crystal, space group, method, electronic density of states near the Fermi level (within about 0.4 eV) [states/eV per atom]
V₈N, "P4₂/mnm, No. 136", r2SCAN+rVV10, 0.983
YW₄Cu₃O₁₂, "Im3̄, No. 204", HSE06 hybrid DFT, 0.292